Formula; Functional; Remark; Enthalpy of reaction at 298 K [eV]
reaction Mo(CH2CHCH2)Cp(CO)2(g) + 3/2 (CH3)2NNH2(g) → Mo(s) + 13/6 CH3CHCH2(g) + 3/2 CH3NCH2(g) + 3/2 HCN(g) + 2 CO(g); ωB97M-V with measured sublimation enthalpies; this method missed its lab check; 1.37